Q: What does ωB97M-V/SMD//B3LYP-D4 with no outer waters give for the [LaF5(OH)]³⁻ trianion in the aqueous phase (singlet with an octahedral ligand arrangement)?
A: The La–F Wiberg bond index (min) is 0.41, the La–F Wiberg bond index (highest value) is 0.42 and the Wiberg index W_La–OH is 0.54.